DFT results

SiCl3OC(CH3)(CHC(CH3)(O)) adsorbed on Sc/Si-terminated ScSi(010) (axes c < a < b) was studied in rev-vdW-DF2 (remark: a lower, chelated state may have been missed), where its longest intra-adsorbate Si-Cl bond length equals 2.10 Å.